Calculated properties

At the transition-state theory on r2SCAN+rVV10 level, an individual Y atom on the (100) surface of W (remark: this method missed its lab check on barriers; the program warned about an electronic state; the slab's magnetism may be an artefact) shows a rate per path of hopping in the second easiest direction (25 °C) of 4.7e-06 s⁻¹, a rate per path of hopping in the second easiest direction (100 °C) of 0.018 s⁻¹, a rate per path of hopping in the second easiest direction (250 °C) of 210 s⁻¹ and a rate per path of hopping in the second easiest direction (400 °C) of 38000 s⁻¹.
At the transition-state theory on PBEsol with r2SCAN+rVV10's prefactor level, a single Ge adatom on bare AlN(10-10) (remark: the same calculation in r2SCAN+rVV10 missed its lab check on barriers; assumes that the spin changes freely along the path) shows a rate per path of hopping in the second easiest direction (25 °C) of 2e-17 s⁻¹, a rate per path of hopping in the second easiest direction (100 °C) of 1.8e-11 s⁻¹, a rate per path of hopping in the second easiest direction (250 °C) of 0.00012 s⁻¹ and a rate per path of hopping in the second easiest direction (400 °C) of 0.69 s⁻¹.